First-principles data

DFT-PBEsol gives Li6Cl5I [Cmmm] a crystallographic density Dx of 2.627 g/cm^3, a mean nearest-neighbour distance of 2.520 Å, a lattice parameter along the a axis of 5.295 Å, a unit cell dimension b of 15.63 Å, a lattice parameter c of 5.282 Å and an avg. NN distance at the Li site (6 neighbors) of 2.633 Å.

DFT-PBE predicts that Mg6CdFeO8 [P4/mmm] (remark: doubtful) has a density of electronic states g(E) within roughly 0.4 eV on either side of the Fermi level of 0.179 states/eV per atom and a spin polarization near the Fermi level of -91.07 %.

DFT-PBEsol predicts that LuAl3O6 [R3] has a formation energy of -3.19 eV per atom.

DFT-PBE predicts that GaAlNP [Pmm2] (remark: doubtful) has a density of electronic states g(E) within roughly 0.2 eV on either side of the Fermi level of 0.035 states/eV per atom.